{"formula": "Fe diffusion along the Σ7(321)[1̄11] STGB in fcc Al", "xc": "r2SCAN meta-GGA", "remark": "this method missed its lab check", "energy of the substitutional Fe above the most stable state of Fe there [eV]": 0.32, "energy of the Fe interstitial or interstitialcy above the most stable state of Fe there [eV]": 0.00}